DFT results

HSE run on orthorhombic GeSe₂(010) surface (#72), Se termination above Ge, from the bulk band edges finished: electron affinity = 4.6 eV
r²SCAN run on perovskite SnCaO₃(010) surface, CaO termination above O, from the bulk band edges finished: electron affinity = 2.0 eV